First-principles data

formula & system & theory & remark & result \\
\hline
hydroxylated monoclinic-phase HfO2 (-111), OH site density 2.3 per nm² terminal plus 2.3 per nm² bridging & reaction CoCp(CO)2 → Co(C5H5)(CO)* + CO (neutral ligand's displacement), periodic surface cell, 1.31 nm² & r2SCAN+rVV10 & its electronic state is in doubt & Bader net atomic charge on the reacting O atom, transition state -1.25 e; Bader net atomic charge on the reacting Co atom, transition state 0.93 e; Bader net atomic charge on the reacting C atom, transition state 0.80 e \\
SiO2 (amorphous, OH surface density 4.1/nm²) & etch step (*O)3SiF + HBr(g) → (*O)2SiBrF + *OH (HBr breaking the Si-O back bond), 1.45 nm² slab cell, reaction at the Si with starting bonds of 1.58 Å to F and 1.60, 1.61 and 1.63 Å to O, of which the 1.63 Å one is cleaved & r2SCAN+rVV10 & one patch of a glass that a learned potential made; one site of one small amorphous model; the reference surface relaxed to a lower form; the surface is metastable, as it has a lower form; charges from the smooth valence density & partial charge (Bader) on the reacting oxygen at the transition state -1.50 e; partial charge (Bader) on the reacting silicon at the transition state 3.13 e; partial charge (Bader) on the reacting bromine at the transition state -0.63 e; partial charge (Bader) on the reacting hydrogen at the transition state 0.68 e \\
hydroxylated β-Ga2O3 substrate, (010) face, OH site density 5.8 nm^-2 (terminal) and 5.8 nm^-2 (bridging) & reaction O-H* + O-GaCl2* → (O)2GaCl* + HCl (later ligand exchange; following O-H* + GaCl3 → O-GaCl2* + HCl; the grafted Ga is bonded to one O and two OH of the surface), periodic surface cell, 1.37 nm² & r2SCAN+rVV10 & the saddle may be that of another motion & Bader net atomic charge on the reacting O atom, transition state -1.27 e; Bader net atomic charge on the reacting H atom, transition state 0.34 e; Bader net atomic charge on the reacting Cl atom, transition state -0.33 e \\